Computed values

* gas-phase reaction Ru(C2H5)Cp(CO)2 + Si(OH)(NH2)3 → Ru(OSi(NH2)3)Cp(CO)2 + C2H6, second reactant: a molecular model of a silanol on nitride; surface modeled: silicon nitride: transition-state theory with Eckart tunneling on PBE0-D3(BJ)//ωB97X-D3(BJ) (remark: not checked against measurements; another of the model's groups binds in the highest saddle, which may lie too low) log10 of the rate constant in cm³ molecule⁻¹ s⁻¹ (100 °C, high-pressure limit) -36.2, log10 of the rate constant in cm³ molecule⁻¹ s⁻¹ (200 °C, high-pressure limit) -32.4, log10 of the rate constant in cm³ molecule⁻¹ s⁻¹ (300 °C, high-pressure limit) -29.8, log10 of the rate constant in cm³ molecule⁻¹ s⁻¹ (400 °C, high-pressure limit) -27.9
* silyl-transfer reaction NbBr<sub>5</sub> + SiH<sub>2</sub>Cl<sub>2</sub> → Nb(SiHCl<sub>2</sub>)Br<sub>4</sub> + HBr in the gas phase: transition-state theory with Eckart tunneling on r²SCAN-D4//ωB97X-D3(BJ) (remark: not checked against measurements) log10 of the rate constant in cm³ molecule⁻¹ s⁻¹ (100 °C, high-pressure limit) -31.9, log10 of the rate constant in cm³ molecule⁻¹ s⁻¹ (200 °C, high-pressure limit) -28.4, log10 of the rate constant in cm³ molecule⁻¹ s⁻¹ (300 °C, high-pressure limit) -26.0, log10 of the rate constant in cm³ molecule⁻¹ s⁻¹ (400 °C, high-pressure limit) -24.4
* gas-phase abstraction from the scandium complex Sc(N(CH<sub>3</sub>)<sub>2</sub>)3 by NH<sub>2</sub>, yielding Sc(CH<sub>3</sub>NCH<sub>2</sub>)(N(CH<sub>3</sub>)<sub>2</sub>)2 and NH<sub>3</sub>: transition-state theory with Eckart tunneling on ωB97M-V//ωB97X-D3(BJ) (remark: not checked against measurements; in ωB97M-V at 300 °C it's limited by collisions, so only an upper bound; overstated, as the saddle lies below the reactants) log10 of the rate constant in cm³ molecule⁻¹ s⁻¹ (100 °C, high-pressure limit) -9.2, log10 of the rate constant in cm³ molecule⁻¹ s⁻¹ (200 °C, high-pressure limit) -9.2, log10 of the rate constant in cm³ molecule⁻¹ s⁻¹ (300 °C, high-pressure limit) -9.1, log10 of the rate constant in cm³ molecule⁻¹ s⁻¹ (400 °C, high-pressure limit) -9.1
* the gas-phase protolysis SiH2I2 + HBr → SiH2BrI + HI: transition-state theory with Eckart tunneling on CCSD(T)//ωB97X-D3(BJ) (remark: the same calculation in ωB97M-V missed its lab check on rates; its basis overbinds saddles with such heavy atoms, so the barrier is probably too low) log10 of the rate constant in cm³ molecule⁻¹ s⁻¹ (100 °C, high-pressure limit) -34.1, log10 of the rate constant in cm³ molecule⁻¹ s⁻¹ (200 °C, high-pressure limit) -29.6, log10 of the rate constant in cm³ molecule⁻¹ s⁻¹ (300 °C, high-pressure limit) -26.7, log10 of the rate constant in cm³ molecule⁻¹ s⁻¹ (400 °C, high-pressure limit) -24.6
* gas-phase addition MoOCl4 + SiH3N(CH3)2 → Mo(N(CH3)2)(SiH3O)Cl4: transition-state theory with Eckart tunneling on PBE0-D3(BJ)//ωB97X-D3(BJ) (remark: not checked against measurements; may be far slower at low pressure) log10 of the rate constant in cm³ molecule⁻¹ s⁻¹ (100 °C, high-pressure limit) -26.2, log10 of the rate constant in cm³ molecule⁻¹ s⁻¹ (200 °C, high-pressure limit) -24.1, log10 of the rate constant in cm³ molecule⁻¹ s⁻¹ (300 °C, high-pressure limit) -22.7, log10 of the rate constant in cm³ molecule⁻¹ s⁻¹ (400 °C, high-pressure limit) -21.7
* gas-phase proton-transfer reaction GaH<sub>2</sub>(CH<sub>3</sub>) + H<sub>2</sub> → GaH<sub>3</sub> + CH<sub>4</sub>: transition-state theory with Eckart tunneling on PW6B95-D3(BJ)//ωB97X-D3(BJ) (remark: the same calculation in ωB97M-V missed its lab check on rates) log10 of the rate constant in cm³ molecule⁻¹ s⁻¹ (100 °C, high-pressure limit) -29.8, log10 of the rate constant in cm³ molecule⁻¹ s⁻¹ (200 °C, high-pressure limit) -26.3, log10 of the rate constant in cm³ molecule⁻¹ s⁻¹ (300 °C, high-pressure limit) -23.9, log10 of the rate constant in cm³ molecule⁻¹ s⁻¹ (400 °C, high-pressure limit) -22.1
* the gas-phase protolysis Sn(CH3)3(NH2) + NH3 → Sn(CH3)2(NH2)2 + CH4: transition-state theory with Eckart tunneling on CCSD(T)//ωB97X-D3(BJ) (remark: the same calculation in ωB97M-V missed its lab check on rates; its basis overbinds saddles with such heavy atoms, so the barrier is probably too low) log10 of the rate constant in cm³ molecule⁻¹ s⁻¹ (100 °C, high-pressure limit) -36.6, log10 of the rate constant in cm³ molecule⁻¹ s⁻¹ (200 °C, high-pressure limit) -31.8, log10 of the rate constant in cm³ molecule⁻¹ s⁻¹ (300 °C, high-pressure limit) -28.5, log10 of the rate constant in cm³ molecule⁻¹ s⁻¹ (400 °C, high-pressure limit) -26.2
* the gas-phase abstraction SiH(CH3)3 + CH3 → SiH(CH2)(CH3)2 + CH4: transition-state theory with Eckart tunneling on ωB97M-V//ωB97X-D3(BJ) log10 of the rate constant in cm³ molecule⁻¹ s⁻¹ (100 °C, high-pressure limit) -18.8, log10 of the rate constant in cm³ molecule⁻¹ s⁻¹ (200 °C, high-pressure limit) -17.7, log10 of the rate constant in cm³ molecule⁻¹ s⁻¹ (300 °C, high-pressure limit) -16.8, log10 of the rate constant in cm³ molecule⁻¹ s⁻¹ (400 °C, high-pressure limit) -16.2
* exchange reaction MoOF<sub>4</sub>(g) + SiH<sub>2</sub>I<sub>2</sub>(g) → MoOF<sub>3</sub>I(g) + SiH<sub>2</sub>FI(g): transition-state theory with Eckart tunneling on CCSD(T)//ωB97X-D3(BJ) (remark: not checked against measurements; part of the path wasn't followed, so the barrier may be higher; its basis overbinds saddles with such heavy atoms, so the barrier is probably too low) log10 of the rate constant in cm³ molecule⁻¹ s⁻¹ (100 °C, high-pressure limit) -20.7, log10 of the rate constant in cm³ molecule⁻¹ s⁻¹ (200 °C, high-pressure limit) -19.5, log10 of the rate constant in cm³ molecule⁻¹ s⁻¹ (300 °C, high-pressure limit) -18.7, log10 of the rate constant in cm³ molecule⁻¹ s⁻¹ (400 °C, high-pressure limit) -18.1
* the gas-phase abstraction Si(CH3)3(N(CH3)2) + CF3 → Si(CH3)3(N(CH2)(CH3)) + CHF3: transition-state theory with Eckart tunneling on r²SCAN-D4//ωB97X-D3(BJ) log10 of the rate constant in cm³ molecule⁻¹ s⁻¹ (100 °C, high-pressure limit) -13.4, log10 of the rate constant in cm³ molecule⁻¹ s⁻¹ (200 °C, high-pressure limit) -13.7, log10 of the rate constant in cm³ molecule⁻¹ s⁻¹ (300 °C, high-pressure limit) -13.8, log10 of the rate constant in cm³ molecule⁻¹ s⁻¹ (400 °C, high-pressure limit) -13.9
* vapor-phase oxidative addition (OA) step Rh(CH<sub>2</sub>CHCH<sub>2</sub>)(CO) + N<sub>2</sub>H<sub>4</sub> → Rh(CH<sub>2</sub>CHCH<sub>2</sub>)(NH<sub>2</sub>)<sub>2</sub>(CO): transition-state theory with Eckart tunneling on PBE0-D3(BJ)//ωB97X-D3(BJ) (remark: the same calculation in ωB97M-V missed its lab check on rates; spin-contaminated; may be far slower at low pressure) log10 of the rate constant in cm³ molecule⁻¹ s⁻¹ (100 °C, high-pressure limit) -23.7, log10 of the rate constant in cm³ molecule⁻¹ s⁻¹ (200 °C, high-pressure limit) -21.8, log10 of the rate constant in cm³ molecule⁻¹ s⁻¹ (300 °C, high-pressure limit) -20.4, log10 of the rate constant in cm³ molecule⁻¹ s⁻¹ (400 °C, high-pressure limit) -19.5
* isolated-molecule (gas-phase) reaction Al(CH<sub>3</sub>CH(CH<sub>3</sub>)O)(CH<sub>3</sub>)<sub>2</sub> + N<sub>2</sub>H<sub>4</sub> → Al(CH<sub>3</sub>CH(CH<sub>3</sub>)O)(NH<sub>2</sub>NH)(CH<sub>3</sub>) + CH<sub>4</sub>: transition-state theory with Eckart tunneling on r²SCAN-D4//ωB97X-D3(BJ) (remark: the same calculation in ωB97M-V missed its lab check on rates) log10 of the rate constant in cm³ molecule⁻¹ s⁻¹ (100 °C, high-pressure limit) -16.0, log10 of the rate constant in cm³ molecule⁻¹ s⁻¹ (200 °C, high-pressure limit) -15.8, log10 of the rate constant in cm³ molecule⁻¹ s⁻¹ (300 °C, high-pressure limit) -15.7, log10 of the rate constant in cm³ molecule⁻¹ s⁻¹ (400 °C, high-pressure limit) -15.5
* the gas-phase protolysis Pt(MeCp)(CH3)2Cl + HCl → Pt(MeCp)(CH3)Cl2 + CH4: transition-state theory with Eckart tunneling on ωB97M-V//ωB97X-D3(BJ) (remark: this method missed its lab check on rates) log10 of the rate constant in cm³ molecule⁻¹ s⁻¹ (100 °C, high-pressure limit) -31.8, log10 of the rate constant in cm³ molecule⁻¹ s⁻¹ (200 °C, high-pressure limit) -28.0, log10 of the rate constant in cm³ molecule⁻¹ s⁻¹ (300 °C, high-pressure limit) -25.5, log10 of the rate constant in cm³ molecule⁻¹ s⁻¹ (400 °C, high-pressure limit) -23.7
* the gas-phase protolysis Rh(CH2CHCH2)3 + CH3CH2OH → Rh(CH2CHCH2)2(CH3CH2O) + CH3CHCH2: transition-state theory with Eckart tunneling on r²SCAN-D4//ωB97X-D3(BJ) (remark: the same calculation in ωB97M-V missed its lab check on rates) log10 of the rate constant in cm³ molecule⁻¹ s⁻¹ (100 °C, high-pressure limit) -19.7, log10 of the rate constant in cm³ molecule⁻¹ s⁻¹ (200 °C, high-pressure limit) -18.8, log10 of the rate constant in cm³ molecule⁻¹ s⁻¹ (300 °C, high-pressure limit) -18.2, log10 of the rate constant in cm³ molecule⁻¹ s⁻¹ (400 °C, high-pressure limit) -17.8
* oxidative addition reaction IrCl3 + SiH2Cl2 → IrH(SiHCl2)Cl3 in the gas phase: transition-state theory with Eckart tunneling on ωB97M-V//ωB97X-D3(BJ) (remark: this method missed its lab check on rates; overstated, as the saddle lies below the reactants; may be far slower at low pressure; another path may be far faster; strong spin-orbit coupling is left out) log10 of the rate constant in cm³ molecule⁻¹ s⁻¹ (100 °C, high-pressure limit) -10.1, log10 of the rate constant in cm³ molecule⁻¹ s⁻¹ (200 °C, high-pressure limit) -11.1, log10 of the rate constant in cm³ molecule⁻¹ s⁻¹ (300 °C, high-pressure limit) -11.7, log10 of the rate constant in cm³ molecule⁻¹ s⁻¹ (400 °C, high-pressure limit) -12.2
* the gas-phase ligand exchange NbBr5 + SiH(CH3)3 → NbHBr4 + SiBr(CH3)3: transition-state theory with Eckart tunneling on PW6B95-D3(BJ)//ωB97X-D3(BJ) (remark: not checked against measurements) log10 of the rate constant in cm³ molecule⁻¹ s⁻¹ (100 °C, high-pressure limit) -20.1, log10 of the rate constant in cm³ molecule⁻¹ s⁻¹ (200 °C, high-pressure limit) -19.1, log10 of the rate constant in cm³ molecule⁻¹ s⁻¹ (300 °C, high-pressure limit) -18.4, log10 of the rate constant in cm³ molecule⁻¹ s⁻¹ (400 °C, high-pressure limit) -17.9
* exchange reaction GaF<sub>3</sub>(g) + SiCl<sub>4</sub>(g) → GaClF<sub>2</sub>(g) + SiCl<sub>3</sub>F(g): transition-state theory with Eckart tunneling on PW6B95-D3(BJ)//ωB97X-D3(BJ) (remark: not checked against measurements; overstated, as the saddle lies below the reactants) log10 of the rate constant in cm³ molecule⁻¹ s⁻¹ (100 °C, high-pressure limit) -12.9, log10 of the rate constant in cm³ molecule⁻¹ s⁻¹ (200 °C, high-pressure limit) -13.1, log10 of the rate constant in cm³ molecule⁻¹ s⁻¹ (300 °C, high-pressure limit) -13.3, log10 of the rate constant in cm³ molecule⁻¹ s⁻¹ (400 °C, high-pressure limit) -13.4
* gas-phase protonolysis VOCl<sub>3</sub> + HN(CH<sub>3</sub>)<sub>2</sub> → VO(N(CH<sub>3</sub>)<sub>2</sub>)Cl<sub>2</sub> + HCl: transition-state theory with Eckart tunneling on ωB97M-V//ωB97X-D3(BJ) (remark: this method missed its lab check on rates) log10 of the rate constant in cm³ molecule⁻¹ s⁻¹ (100 °C, high-pressure limit) -19.6, log10 of the rate constant in cm³ molecule⁻¹ s⁻¹ (200 °C, high-pressure limit) -18.5, log10 of the rate constant in cm³ molecule⁻¹ s⁻¹ (300 °C, high-pressure limit) -17.8, log10 of the rate constant in cm³ molecule⁻¹ s⁻¹ (400 °C, high-pressure limit) -17.2
* gas-phase ligand exchange between Sb(N(CH<sub>3</sub>)<sub>2</sub>)3 and AlH<sub>3</sub> yielding SbH(N(CH<sub>3</sub>)<sub>2</sub>)2 and AlH<sub>2</sub>(N(CH<sub>3</sub>)<sub>2</sub>): transition-state theory with Eckart tunneling on ωB97M-V//ωB97X-D3(BJ) (remark: not checked against measurements; in ωB97M-V at 300 °C it's limited by collisions, so only an upper bound; overstated, as the saddle lies below the reactants; the pair may be trapped as a complex) log10 of the rate constant in cm³ molecule⁻¹ s⁻¹ (100 °C, high-pressure limit) -9.4, log10 of the rate constant in cm³ molecule⁻¹ s⁻¹ (200 °C, high-pressure limit) -9.3, log10 of the rate constant in cm³ molecule⁻¹ s⁻¹ (300 °C, high-pressure limit) -9.3, log10 of the rate constant in cm³ molecule⁻¹ s⁻¹ (400 °C, high-pressure limit) -9.3
* vapor-phase oxidative addition (OA) step Ru(CH<sub>2</sub>CHCH<sub>2</sub>)<sub>2</sub> + CH<sub>4</sub> → RuH(CH<sub>2</sub>CHCH<sub>2</sub>)<sub>2</sub>(CH<sub>3</sub>): transition-state theory with Eckart tunneling on PW6B95-D3(BJ)//ωB97X-D3(BJ) (remark: the same calculation in ωB97M-V missed its lab check on rates; may be far slower at low pressure) log10 of the rate constant in cm³ molecule⁻¹ s⁻¹ (100 °C, high-pressure limit) -18.7, log10 of the rate constant in cm³ molecule⁻¹ s⁻¹ (200 °C, high-pressure limit) -17.6, log10 of the rate constant in cm³ molecule⁻¹ s⁻¹ (300 °C, high-pressure limit) -16.8, log10 of the rate constant in cm³ molecule⁻¹ s⁻¹ (400 °C, high-pressure limit) -16.2
* gas-phase proton-transfer reaction InClI<sub>2</sub> + HI → InI<sub>3</sub> + HCl: transition-state theory with Eckart tunneling on PW6B95-D3(BJ)//ωB97X-D3(BJ) (remark: the same calculation in ωB97M-V missed its lab check on rates; overstated, as the saddle lies below the reactants) log10 of the rate constant in cm³ molecule⁻¹ s⁻¹ (100 °C, high-pressure limit) -12.1, log10 of the rate constant in cm³ molecule⁻¹ s⁻¹ (200 °C, high-pressure limit) -12.4, log10 of the rate constant in cm³ molecule⁻¹ s⁻¹ (300 °C, high-pressure limit) -12.6, log10 of the rate constant in cm³ molecule⁻¹ s⁻¹ (400 °C, high-pressure limit) -12.7
* gas-phase abstraction pathway from RhH(CO)<sub>4</sub> + Cl to Rh(CO)<sub>4</sub> + HCl: transition-state theory with Eckart tunneling on PBE0-D3(BJ)//ωB97X-D3(BJ) (remark: not checked against measurements; in ωB97M-V at 300 °C it's limited by collisions, so only an upper bound; overstated, as the saddle lies below the reactants) log10 of the rate constant in cm³ molecule⁻¹ s⁻¹ (100 °C, high-pressure limit) -9.4, log10 of the rate constant in cm³ molecule⁻¹ s⁻¹ (200 °C, high-pressure limit) -9.3, log10 of the rate constant in cm³ molecule⁻¹ s⁻¹ (300 °C, high-pressure limit) -9.3, log10 of the rate constant in cm³ molecule⁻¹ s⁻¹ (400 °C, high-pressure limit) -9.3
* gas-phase proton-transfer reaction BClI<sub>2</sub> + HI → BI<sub>3</sub> + HCl: transition-state theory with Eckart tunneling on PBE0-D3(BJ)//ωB97X-D3(BJ) (remark: the same calculation in ωB97M-V missed its lab check on rates) log10 of the rate constant in cm³ molecule⁻¹ s⁻¹ (100 °C, high-pressure limit) -25.1, log10 of the rate constant in cm³ molecule⁻¹ s⁻¹ (200 °C, high-pressure limit) -22.7, log10 of the rate constant in cm³ molecule⁻¹ s⁻¹ (300 °C, high-pressure limit) -21.0, log10 of the rate constant in cm³ molecule⁻¹ s⁻¹ (400 °C, high-pressure limit) -19.9
* gas-phase ligand exchange NbH3Cp2 + AlH3 → NbH4Cp + AlH2Cp: transition-state theory with Eckart tunneling on r²SCAN-D4//ωB97X-D3(BJ) (remark: not checked against measurements; in ωB97M-V at 300 °C it's limited by the products' separation, so only an upper bound) log10 of the rate constant in cm³ molecule⁻¹ s⁻¹ (100 °C, high-pressure limit) -35.8, log10 of the rate constant in cm³ molecule⁻¹ s⁻¹ (200 °C, high-pressure limit) -29.4, log10 of the rate constant in cm³ molecule⁻¹ s⁻¹ (300 °C, high-pressure limit) -25.2, log10 of the rate constant in cm³ molecule⁻¹ s⁻¹ (400 °C, high-pressure limit) -22.2
* silyl-transfer reaction IrCl(CO)<sub>3</sub> + SiHCl<sub>3</sub> → Ir(SiCl<sub>3</sub>)(CO)<sub>3</sub> + HCl in the gas phase: transition-state theory with Eckart tunneling on r²SCAN-D4//ωB97X-D3(BJ) (remark: not checked against measurements) log10 of the rate constant in cm³ molecule⁻¹ s⁻¹ (100 °C, high-pressure limit) -21.5, log10 of the rate constant in cm³ molecule⁻¹ s⁻¹ (200 °C, high-pressure limit) -20.3, log10 of the rate constant in cm³ molecule⁻¹ s⁻¹ (300 °C, high-pressure limit) -19.5, log10 of the rate constant in cm³ molecule⁻¹ s⁻¹ (400 °C, high-pressure limit) -18.9
* gas-phase proton-transfer reaction Ga(C<sub>2</sub>H<sub>5</sub>)F<sub>2</sub> + HF → GaF<sub>3</sub> + C<sub>2</sub>H<sub>6</sub>: transition-state theory with Eckart tunneling on CCSD(T)//ωB97X-D3(BJ) (remark: the same calculation in ωB97M-V missed its lab check on rates; its basis overbinds saddles with such heavy atoms, so the barrier is probably too low) log10 of the rate constant in cm³ molecule⁻¹ s⁻¹ (100 °C, high-pressure limit) -20.8, log10 of the rate constant in cm³ molecule⁻¹ s⁻¹ (200 °C, high-pressure limit) -19.2, log10 of the rate constant in cm³ molecule⁻¹ s⁻¹ (300 °C, high-pressure limit) -18.2, log10 of the rate constant in cm³ molecule⁻¹ s⁻¹ (400 °C, high-pressure limit) -17.4
* gas-phase proton-transfer reaction SiH<sub>3</sub>CH<sub>3</sub> + H<sub>2</sub> → SiH<sub>4</sub> + CH<sub>4</sub>: transition-state theory with Eckart tunneling on CCSD(T)//ωB97X-D3(BJ) (remark: the same calculation in ωB97M-V missed its lab check on rates) log10 of the rate constant in cm³ molecule⁻¹ s⁻¹ (100 °C, high-pressure limit) -54.6, log10 of the rate constant in cm³ molecule⁻¹ s⁻¹ (200 °C, high-pressure limit) -45.9, log10 of the rate constant in cm³ molecule⁻¹ s⁻¹ (300 °C, high-pressure limit) -40.1, log10 of the rate constant in cm³ molecule⁻¹ s⁻¹ (400 °C, high-pressure limit) -35.9
* the gas-phase protolysis Ta(NH2)2Cl3 + NH3 → Ta(NH2)3Cl2 + HCl: transition-state theory with Eckart tunneling on CCSD(T)//ωB97X-D3(BJ) (remark: the same calculation in ωB97M-V missed its lab check on rates; its basis overbinds saddles with such heavy atoms, so the barrier is probably too low) log10 of the rate constant in cm³ molecule⁻¹ s⁻¹ (100 °C, high-pressure limit) -19.6, log10 of the rate constant in cm³ molecule⁻¹ s⁻¹ (200 °C, high-pressure limit) -18.4, log10 of the rate constant in cm³ molecule⁻¹ s⁻¹ (300 °C, high-pressure limit) -17.5, log10 of the rate constant in cm³ molecule⁻¹ s⁻¹ (400 °C, high-pressure limit) -16.9
* Ta(N(CH<sub>3</sub>)<sub>2</sub>)5(g) + H(g) → Ta(CH<sub>3</sub>NCH<sub>2</sub>)(N(CH<sub>3</sub>)<sub>2</sub>)4(g) + H<sub>2</sub>(g): transition-state theory with Eckart tunneling on r²SCAN-D4//ωB97X-D3(BJ) (remark: not checked against measurements) log10 of the rate constant in cm³ molecule⁻¹ s⁻¹ (100 °C, high-pressure limit) -8.7, log10 of the rate constant in cm³ molecule⁻¹ s⁻¹ (200 °C, high-pressure limit) -8.8, log10 of the rate constant in cm³ molecule⁻¹ s⁻¹ (300 °C, high-pressure limit) -9.0, log10 of the rate constant in cm³ molecule⁻¹ s⁻¹ (400 °C, high-pressure limit) -9.1
* gas-phase proton-transfer reaction SiCl(CH<sub>3</sub>)<sub>2</sub>(NH<sub>2</sub>) + NH<sub>3</sub> → SiCl(CH<sub>3</sub>)(NH<sub>2</sub>)<sub>2</sub> + CH<sub>4</sub>: transition-state theory with Eckart tunneling on PBE0-D3(BJ)//ωB97X-D3(BJ) (remark: the same calculation in ωB97M-V missed its lab check on rates) log10 of the rate constant in cm³ molecule⁻¹ s⁻¹ (100 °C, high-pressure limit) -36.1, log10 of the rate constant in cm³ molecule⁻¹ s⁻¹ (200 °C, high-pressure limit) -31.6, log10 of the rate constant in cm³ molecule⁻¹ s⁻¹ (300 °C, high-pressure limit) -28.5, log10 of the rate constant in cm³ molecule⁻¹ s⁻¹ (400 °C, high-pressure limit) -26.3
* gas-phase reaction MoOF4 + SiCl(OSiH3)3 → Mo(OSi(OSiH3)3)ClF4, second reactant: a molecular model of a chloride; surface modeled: silica: transition-state theory with Eckart tunneling on ωB97M-V//ωB97X-D3(BJ) (remark: not checked against measurements) log10 of the rate constant in cm³ molecule⁻¹ s⁻¹ (100 °C, high-pressure limit) -33.5, log10 of the rate constant in cm³ molecule⁻¹ s⁻¹ (200 °C, high-pressure limit) -29.8, log10 of the rate constant in cm³ molecule⁻¹ s⁻¹ (300 °C, high-pressure limit) -27.4, log10 of the rate constant in cm³ molecule⁻¹ s⁻¹ (400 °C, high-pressure limit) -25.7
* vapor-phase oxidative addition (OA) step RhCl(CO) + H<sub>2</sub>S → RhH(SH)Cl(CO): transition-state theory with Eckart tunneling on r²SCAN-D4//ωB97X-D3(BJ) (remark: the same calculation in ωB97M-V missed its lab check on rates; in ωB97M-V at 300 °C it's limited by collisions, so only an upper bound; needs a change of spin, so may be far slower; another path, which needs no crossing of spins, may set the rate; overstated, as the saddle lies below the reactants; may be far slower at low pressure) log10 of the rate constant in cm³ molecule⁻¹ s⁻¹ (100 °C, singlet path, high-pressure limit) -9.4, log10 of the rate constant in cm³ molecule⁻¹ s⁻¹ (200 °C, singlet path, high-pressure limit) -9.3, log10 of the rate constant in cm³ molecule⁻¹ s⁻¹ (300 °C, singlet path, high-pressure limit) -9.3, log10 of the rate constant in cm³ molecule⁻¹ s⁻¹ (400 °C, singlet path, high-pressure limit) -9.3